Calculated properties

Compound	Space group	System	Method	Computed widest gap near the Fermi level [eV]	Computed gap between filled and empty levels [eV]	experiment
Al2 Cd3 O8 Sn1	Cm	neutral Al vacancy defect (site 2 of 2), 28-atom cell	r²SCAN	0.949	0.000	-
zinc oxide	F-43m	-	PBE+D3	0.632	0.632	band gap 3.27 eV (zinc blende)